Simulation summary

Within HSE06, the (110) surface of BeH2 [I-42d] (5.6 Å film) is found to have a film thickness (nucleus to nucleus) of 5.066 Å and a minimum distance between any two atoms of 1.345 Å.
Within r²SCAN, the (112̄0) surface of rhombohedral AgSb₃ (silver antimonide) [No. 166] (12.6 Å film) is found to have a film thickness (nucleus to nucleus) of 10.68 Å.
Within r²SCAN, the (110) surface of tetragonal La-Ta-Fe compound LaTa₂Fe₃ [No. 123] (6.4 Å film) is found to have a film thickness (nucleus to nucleus) of 5.649 Å.
Within HSE06, the (110) surface of tetragonal Cs₅HF₄ [No. 87] (13.4 Å film) is found to have a film thickness (nucleus to nucleus) of 12.39 Å and a minimum distance between any two atoms of 2.788 Å.
The (100) surface of Ge2Si2C [Imm2] (5.4 Å film) was studied in r²SCAN (remark: doubtful: the cells may differ in a second way, such as a distortion that only some of them made, so their differences needn't come from the stated change), where its film thickness (nucleus to nucleus) equals 4.865 Å.
The (010) surface of monoclinic KHO [No. 14] (9.8 Å film) was studied in r²SCAN, where its film thickness (nucleus to nucleus) equals 9.201 Å and its minimum distance between any two atoms equals 0.962 Å.